First-principles data

crystal & space group & measured & method & remark & result \\
\hline
CuAgCs₂Cl₆ & I4/mmm, No. 139 & - & HSE06 hybrid DFT & - & formation energy -1.20 eV/atom \\
CrMnO₃ & Ibca, No. 73 & - & r2SCAN+U & - & density 4.99 g/cm³; energy above competing phases 24 meV/atom \\
CoReP & Pnma, No. 62 & - & DFT (PBE) & - & calculated band gap 0.00 eV \\
half-Heusler SnNiZr & F4̄3m, No. 216 & density 7.81 g/cm³ (MgAgAs type, X-ray density, X-ray powder diffraction) & r2SCAN meta-GGA & - & density 7.81 g/cm³; energy above competing phases -204 meV/atom; cohesive energy 5.29 eV/atom \\
Be₈Ni & I4/mmm, No. 139 & - & r2SCAN meta-GGA & - & density 2.98 g/cm³; energy above competing phases 52 meV/atom; cohesive energy 4.01 eV/atom; states at Fermi level 0.20 per eV per atom \\
CsNa(OH)₂·4H₂O & P4mm, No. 99 & - & r2SCAN+rVV10 & - & net magnetic moment 0.00 μB/atom \\
FeMnSb₂ & P3̄m1, No. 164 & - & DFT (PBE) & - & net magnetic moment 0.85 μB/atom \\
Li₆O₄ & P3̄m1, No. 164 & - & r2SCANh & - & formation energy -1.76 eV/atom \\
BeK₂Rb₂As₂ & R3̄m, No. 166 & - & r2SCAN meta-GGA & - & electronic permittivity by r2SCAN 4.23 \\
Sn₂Au₃K & C2/m, No. 12 & - & r2SCAN meta-GGA & - & volume 26.8 Å³/atom \\
TbBi2O4I & P4/mmm & - & DFT (PBE) & 4f levels left out & calculated band gap 1.32 eV \\
TaRuLi₂O₆ & Pc, No. 7 & - & r2SCAN meta-GGA & - & largest altermagnetic splitting 0.11 eV; mean altermagnetic splitting 0.025 eV; lead of the best altermagnetic order over the best other -0.2 meV per magnetic atom \\